Calculated properties

reaction Si(SiH3)(OH)2-SiH3 + H2O (Si-Si cleavage, aqueous, Si cluster model), 1 further explicit water, in pure water, associative path by DLPNO-CCSD(T)/CBS//B3LYP-D4 plus ωB97M-V/SMD solvation (remark: this method missed its lab check) -> Gibbs energy barrier at 25 °C (largest rise from the reactants or any minimum reached first) 126.3 kJ/mol, log10 of the Eyring rate per bond in s⁻¹ (25 °C, in pure water) -9.3
aqueous reaction WO2(OH)-NHWO2OH + F⁻ (W–N cleavage, cluster model of an oxidized W nitride surface), 3 extra explicit H2O, [etchant] = 1 M, incoming ligand coordinates to the metal first by PBE0-D3(BJ)/SMD//B3LYP-D4 (remark: this method missed its lab check; the metal has fewer neighbors than in many solids, so may react far more easily than its film; the metal may hold too few waters; ωB97M-V's barriers on metals are below measured ones; forms with a further bridge, which can be much lower, were left out) -> Gibbs energy barrier at 25 °C (largest rise from the reactants or any minimum reached first) 15.8 kJ/mol, log10 of the Eyring rate per bond in s⁻¹ (25 °C, 1 mol/L of etchant) 10.0
HF2⁻-mediated Hf–O bond breaking with NH4⁺ participation in the HfO2 model compound Hf(OH)3-OHf(OH)3 in water, microsolvated by 3 additional waters, etchant at 1 mol L⁻¹ with its components already associated, alternative to the lowest-energy path found, new group first adds to the metal by ωB97M-V/C-PCM//B3LYP-D4 (remark: this method missed its lab check; the metal has fewer neighbors than in many solids, so may react far more easily than its film; the metal may hold too few waters; ωB97M-V's barriers on metals are below measured ones; forms with a further bridge, which can be much lower, were left out) -> Gibbs energy barrier at 25 °C (largest rise from the reactants or any minimum reached first) 53.6 kJ/mol
cleavage of the Si–O bond by aqueous HF2⁻ in the SiF3-OSiH3 cluster model of SiO2, explicit solvation by 3 further H2O, 1 mol/L etchant, second pathway other than the lowest identified, proceeding associatively by ωB97M-V/C-PCM//B3LYP-D4 (remark: this method missed its lab check; rough, as a constrained structure stands in for a saddle) -> Gibbs energy barrier at 25 °C (largest rise from the reactants or any minimum reached first) 35.1 kJ/mol